First-principles data

compound & symmetry & system & functional & remark & result & measured \\
\hline
Sb2SnTeSe4 & P1 & - & PBEsol & - & lattice parameter a 6.402 Å; cell length b 6.926 Å; cell length c 6.969 Å; crystallographic density D$_x$ 5.114 g/cc; mean NN distance 2.608 Å & - \\
AgCu$_2$PSe$_4$ & No. 111 & - & PBEsol & without LO-TO splitting & ω$_{max}$(Γ) 409 cm^-1 & - \\
Ba2ZrGeO6 & P4/mmm & - & PBEsol & - & orientationally averaged effective hole mass (harmonic average) 1.384 m₀; median photon energy of the optical transitions 8.585 eV & - \\
Ag$_4$In$_4$S$_3$Se$_5$ & No. 1 & - & evGW0@PBEsol & - & computed E$_g$ 0.87 eV & - \\
Ca$_3$YTe$_4$ (calcium yttrium telluride) & No. 65 & - & PBEsol & - & density of electronic states g(E) within roughly 0.2 eV on either side of the Fermi level 0.283 states/eV per atom; VRH shear modulus G 27.82 GPa; E$_{VRH}$ 69.62 GPa; isotropic Poisson ratio (VRH) 0.251; v$_L$ (polycrystal) 4.108 km s⁻¹; transverse wave speed c$_T$ in a polycrystalline solid 2.367 km s⁻¹ & - \\
BaAg2 & Imma & on the lattice of BaZn2 & rVV10 & - & density of electronic states g(E) within roughly 0.4 eV on either side of the Fermi level 0.455 states/eV per atom & - \\
Ta-Ir-Al compound TaIr$_3$Al$_2$ & No. 123 & 20 GPa & LDA & - & computed E$_g$ 0.00 eV & - \\
Au-Sn compound Au$_5$Sn & No. 10 & - & r2SCAN & - & density of electronic states g(E) within roughly 0.2 eV on either side of the Fermi level 0.307 states/eV per atom; VRH shear modulus G 12.75 GPa; E$_{VRH}$ 37.00 GPa; isotropic Poisson ratio (VRH) 0.451; v$_L$ (polycrystal) 2.944 km s⁻¹; transverse wave speed c$_T$ in a polycrystalline solid 0.877 km s⁻¹ & Au5Sn (R3): Young's modulus 76 GPa (nanoindentation); Au5Sn (R32): Poisson's ratio 0.4 \\